Simulation summary

With r2SCAN, we obtain for Fe2TaW3O12 in P-1 a K0 of 195 GPa.